Computed values

CuAl2 [I4/mcm], randomly placed Cu atoms on Al sites, 2.9 per 100 lattice sites, or 4% of the Al sites | r2SCAN on PBEsol geometries | rough proportion of the projected density of states (PDOS) at the Fermi energy due to copper 58 % | rough proportion of the projected density of states (PDOS) at the Fermi energy due to aluminum 42 %
Si dangling bond back-bonded to two N and one O near the Si$_{2}$N$_{2}$O/Si(001) interface, 3.5 Å into the amorphous Si2N2O from interface 1, total charge 0, reaction: Si• + H2 → Si-H + H | RPBE (remark: one path at one site in one model; not checked against measurements) | IS energy referenced to the separated reactants, neutral dangling bond and gas-phase H$_{2}$ 0.94 eV | energy at the top of the minimum-energy path relative to the unreacted neutral dangling bond and isolated H$_{2}$ 1.25 eV | final-state energy on the reaction path, measured from the unreacted neutral dangling bond and isolated H$_{2}$ 1.25 eV | total-energy change from separated reactants to separated products 0.73 eV